Calculated properties

We ran r2SCAN+rVV10 with HSE06 band edges on Fm-3m PbF2(110) on F-43m CdSe(110) and found that its VBO (PbF<sub>2</sub> relative to CdSe) is -1.88 eV and its CBO (PbF<sub>2</sub> relative to CdSe) is 2.16 eV. When Sr<sub>3</sub>GeO(010) on top of Bi<sub>12</sub>SiO<sub>20</sub>(100) is calculated with r2SCAN+rVV10 with HSE06 band edges, the VBO (Sr<sub>3</sub>GeO relative to Bi<sub>12</sub>SiO<sub>20</sub>) is 2.67 eV and the CBO (Sr<sub>3</sub>GeO relative to Bi<sub>12</sub>SiO<sub>20</sub>) is -0.0458 eV. We ran r2SCAN+rVV10 with HSE06 band edges on LiI(110) on top of Li<sub>2</sub>Se(110), fit 2 and found that its VBO (LiI relative to Li<sub>2</sub>Se) is -0.340 eV and its CBO (LiI relative to Li<sub>2</sub>Se) is 0.947 eV. When P212121 BaSiO3(001) on F-43m InP(110) is calculated with r2SCAN+rVV10 with HSE06 band edges, the VBO (BaSiO<sub>3</sub> relative to InP) is -2.35 eV and the CBO (BaSiO<sub>3</sub> relative to InP) is 2.73 eV.